DFT results

| crystal | symmetry | case | functional | remark | result |
|---|---|---|---|---|---|
| Al3Ni2Ca | P6/mmm | - | DFT (r2SCAN) | - | formation enthalpy -0.48 eV/atom |
| CaFe2O4-type In2SrO4 | - | V(O) (q = 0) | DFT (r2SCAN) | - | net magnetic moment of the vacancy supercell relative to the pristine supercell 0.00 μB |
| Sr16Hf7VO32 | P2/m | - | PBE0 | the magnetic order is undecided | magnetization M 0.02 μ_B/atom |
| AgMg3PdVO12P2(0 0 1) surface | C2/c | - | r2SCAN+rVV10 | - | surface energy per unit area 1.13 J m-2 |
| Ta2TiSr2Cs2O10 | Fmm2 | - | DFT (r2SCAN) | - | atomic volume 15.0 Å³/atom |
| GaNi2Si | P21 | - | DFT (r2SCAN) | - | bulk modulus K 184 GPa |
| Zn5CuS5Cl | Pmc21 | - | r2SCAN+rVV10 | - | computed band gap 1.11 eV |
| MnGeO4 | Cmmm | - | r2SCAN+rVV10 | - | atomic volume 9.2 Å³/atom |
| Zn2Cu2Ni9V3(0 0 1) surface | P21/m | - | DFT (r2SCAN) | - | surface energy per unit area 1.22 J m-2 |
| BaMg5Ge3 | Pnma | - | DFT (r2SCAN) | - | crystal density 3.86 g/cm^3; formation energy with respect to competing phases 5 meV/atom; energy of cohesion 2.92 eV/atom |
| ZnZr2N | P63/mmc | V(N) (q = 0) | DFT (r2SCAN) | - | net magnetic moment of the vacancy supercell relative to the pristine supercell 0.00 μB |
| MoTaNaO6 | C2/c | - | hybrid DFT (HSE06) | - | computed minimum direct band gap 3.51 eV; bandgap calculated with spin–orbit coupling (SOC) 3.49 eV; crystal density 5.12 g/cm^3; formation energy with respect to competing phases 19 meV/atom |